First-principles data

formula & symmetry & system & method & remark & result \\
\hline
Pt$_2$Al$_3$ & #164 & (11$\bar{2}$0) slab, 4.2 Å thick film & rMS-RPBEl & doubtful: it includes the strain energy of another functional's geometry & surface energy 1.57 J/m² \\
Cu6Zn5Ge & P2/m & neutral Cu vacancy (next to 4 Cu, 1 Ge and 7 Zn), 24-atom cell, from the pure elements & MACE-MPA-0 (machine-learned potential) & - & formation energy 0.43 eV \\
Zr$_2$PdSi$_2$ & #71 & (100) slab, 7.6 Å thick film & HISS & - & density of states within about 0.2 eV of the Fermi level 0.615 states/eV per atom \\
Ti$_3$InN & #65 & B incorporated on the N sublattice, substituted fraction x = 1/6 & HSE06 & - & density of states within about 0.4 eV of the Fermi level 0.469 states/eV per atom \\
Hf$_2$Co$_4$Ga$_3$ & #12 & - & PBEsol & - & bulk modulus 166 GPa \\
TiTaMn$_4$ & #216 & - & MS0 & doubtful & density of states within about 0.4 eV of the Fermi level 0.879 states/eV per atom; spin polarisation near the Fermi level 34.85 %; largest spin moment on one atom 1.639 μB \\
davemaoite (calcium metasilicate) & #221 & Be incorporated on the Si sublattice, substituted fraction x = 1/7 & PBEsol & - & substitution energy 4.48 eV \\
CaO2 & Pna21 & (100) surface, 3.5 Å film & TM & - & electron affinity 2.20 eV \\
Ga$_3$Al$_2$P$_2$As$_3$ & #8 & neutral P-site vacancy (site 2 of 2), 30-site supercell & HSE06 & - & calculated widest gap near the Fermi level 0.857 eV; calculated gap between filled and empty levels 0.000 eV \\
hafnium trisulfide & #11 & Co incorporated on the Hf sublattice, substituted fraction x = 1/8 & LDA+U & doubtful: the moment doesn't fit the electron count, so bands are partly filled on this k-mesh & net spin moment of the cell 0.813 μB; largest spin moment on one atom 0.124 μB \\
Sc$_2$InSe & #194 & (11$\bar{2}$0) slab, 5.4 Å thick film & r2SCAN & - & surface energy 0.96 J/m² \\
SnSi$_3$C & #44 & - & r2SCAN & - & density of states within about 0.4 eV of the Fermi level 0.078 states/eV per atom \\